Calculated properties

SevenNet-l3i5 (machine-learned potential) gives Na5InF8 (R-3m) a ΔE_f of -2.7 eV per atom.
r²SCAN+SOC gives Pt5CdSi (P4/mmm) a density of states within about 0.2 eV of the Fermi energy of 0.570 states/eV per atom.